Compound	System	Functional	Remark	Ea,app along the proposed path (gas-phase reactant as reference) [eV]
splitting of surface-bound N2H4 into 2 surface-bound NH2 fragments on the (321) face of molybdenum already carrying 1.2 C6H6 per square nanometer	1.67 nm² of surface per periodic cell	rev-vdW-DF2	this method missed its lab check on clean surfaces' barriers; any barrier to entering the layer is left out; no saddle was found on the path	-1.68
breakdown of Al(CH3)2F already adsorbed on rhodium (100) into Al(CH3)F* and CH3*	-	r2SCAN+rVV10//rev-vdW-DF2	the same calculation in rev-vdW-DF2 missed its lab check; no saddle, as the path falls straight to the products; a reactant or product has no intact minimum	-1.45